[PBEsol] Zr4ZnC2Bi in P-6m2, neutral Zr-on-Bi antisite, 32-atom cell, from the pure elements: formation energy = 1.22 eV
[r2SCAN] YPtPdIn in P-3m1, neutral Pt vacancy, 32-atom cell, from the pure elements: formation energy = 1.93 eV
[r2SCAN+SOC] TiVW4N6 in Pm, neutral N vacancy (site 1 of 6), 24-atom cell, from the pure elements (remark: doubtful: it includes the strain energy of another functional's geometry): formation energy = 1.50 eV
[LDA] ordered ZnS0.4Se0.2Te0.4 in R3m, Va_S^× (site 2 of 2), 40-atom cell, chemical potentials of the pure elements: formation energy = 3.98 eV
[MACE-MPA-0+D3(BJ) (machine-learned potential)] ordered Sn0.5Ge0.5Sb2Te4 in Pm, Va_Te^× (site 2 of 8), 28-atom cell, chemical potentials of the pure elements: formation energy = 1.45 eV
[PET-OMat-S (machine-learned potential)] WNi2 in P6/mmm, Va_W^×, supercell of 36 atoms, under nickel-rich conditions: formation energy = 2.90 eV
[N12] Ni5Cu2Ga in I4/mmm, Va_Ni^× (next to 4 Ga and 8 Ni), 32-atom cell, chemical potentials of the pure elements (remark: doubtful: it includes the strain energy of another functional's geometry): formation energy = 1.46 eV
[r2SCAN+D3(BJ)-ATM] InAl5 in P4/mmm, In_Al^× (site 2 of 3), supercell of 54 atoms, under indium-rich conditions: formation energy = 0.84 eV
[HSE06+D3(BJ)] ordered HfS0.6SeTe0.4 in P3m1, Se_S^× (site 3 of 3), 45-atom cell, chemical potentials of the pure elements (remark: doubtful: it includes the strain energy of another functional's geometry): formation energy = 0.42 eV
[r2SCAN] PdSi2P3 in Imm2, Si_i^×, 30-atom cell, chemical potentials of the pure elements: formation energy = 2.71 eV
[HSE06] ordered Hf0.5Zr0.5AuGe2 in P4mm, Va_Hf^×, 32-atom cell, chemical potentials of the pure elements (remark: doubtful: it includes the strain energy of another functional's geometry): formation energy = 3.18 eV
[PBEsol] TlPdF3 in Pm-3m, Tl_Pd^×, 40-atom cell, chemical potentials of the pure elements: formation energy = -1.63 eV
[PET-OMat-S (machine-learned potential)] MgGa2Al2 in I4/mmm, Va_Mg^×, 45-atom cell, chemical potentials of the pure elements: formation energy = 0.43 eV
[HSE06] CdHg5Te6 in P1, Va_Te^× (site 1 of 6), 24-atom cell, chemical potentials of the pure elements (remark: doubtful: it includes the strain energy of another functional's geometry): formation energy = 1.34 eV
[LDA] zinc diarsenide in I4122, H_i^×, supercell of 24 atoms, under zinc-rich conditions (remark: doubtful): formation energy = 0.86 eV
[r2SCAN] Ge6Si5C in Pm, Va_Si^× (site 1 of 5), 72-atom cell, chemical potentials of the pure elements (remark: doubtful: a label or description may not fit the structure that was computed): formation energy = 2.26 eV
[SevenNet-l3i5 (machine-learned potential)] FePt6Cu in Fm-3m, Va_Fe^×, 32-atom cell, chemical potentials of the pure elements (remark: not the ground state): formation energy = 1.61 eV
[HSE06] ordered Hg0.25Zn0.75S0.25Te0.75 in P3m1, Va_Zn^× (next to 3 S and 1 Te), 32-atom cell, chemical potentials of the pure elements (remark: doubtful: it includes the strain energy of another functional's geometry): formation energy = 2.84 eV
[r2SCAN] Pd7Ag5 in Pmm2, Va_Pd^× (site 3 of 5), supercell of 36 atoms, under palladium-rich conditions: formation energy = 1.41 eV
[r2SCAN+D3(BJ)] ordered In0.875Ga0.125Se in P3m1, Va_In^× (site 7 of 7), 48-atom cell, chemical potentials of the pure elements: formation energy = 2.83 eV
[PBEsol] In4Al3P6As in P1, neutral As-on-P antisite (site 3 of 6), 28-atom cell, from the pure elements (remark: doubtful: it relaxed to a cell whose proportions differ from the given one's by over 8%): formation energy = 0.19 eV
[HSE06] LaSnSe in P4/nmm, neutral La vacancy, 24-atom cell, from the pure elements (remark: doubtful: it includes the strain energy of another functional's geometry): formation energy = 5.60 eV
[r2SCAN] PbSe3 in Pnma, Va_Pb^×, supercell of 32 atoms, under lead-rich conditions: formation energy = 1.88 eV
[r2SCAN+D3(BJ)] BaTiN2 in P4/nmm, neutral N vacancy (4-fold site), 32-atom cell, from the pure elements: formation energy = 3.34 eV